Simulation summary

Formula & Symmetry & System & Method & Remark & Result \\
\hline
DyAl$_{3}$Cl$_{12}$ & P3$_{1}$12 & Mg replacing Al, site 3b at 0.93 0.07 5/6 & DFT-HSE06 & further charges may be stable; 4f levels left out & E(0/-) - E$_{VBM}$ 0.62 eV; E$_{CBM}$ - E(0/-) 5.08 eV \\
K$_{2}$SrNb$_{6}$Cl$_{18}$(10$\bar{1}$1) surface & R$\bar{3}$ & top layer half a plane of Sr, then Cl, from the bulk band edges & DFT-HSE06 & - & valence band maximum below the vacuum level 5.30 eV \\
bixbyite In$_{2}$O$_{3}$ & Ia$\bar{3}$ & Si replacing In neighboring an interstitial H atom & DFT-HSE06 & - & E$_{bind}$ (isolated defects minus complex) for Fermi level at the host's own trapped hole's level 0.30 eV; E$_{bind}$ (isolated defects minus complex) for E$_{F}$ = E$_{v}$ + E$_{g}$/2 0.30 eV; E$_{bind}$ (isolated defects minus complex) for n-type limit, E$_{F}$ = E$_{c}$ 0.30 eV; E$_{bind}$ (isolated defects minus complex) for neutral pair from neutral constituents 0.30 eV \\
ZrS2 & R-3m & Co on Zr's site & DFT-HSE06 & - & E(+/0) - E$_{VBM}$ 0.42 eV; E$_{CBM}$ - E(+/0) 1.22 eV; E(0/-) - E$_{VBM}$ 0.53 eV; E$_{CBM}$ - E(0/-) 1.11 eV; E(-/2-) - E$_{VBM}$ 0.82 eV; E$_{CBM}$ - E(-/2-) 0.81 eV \\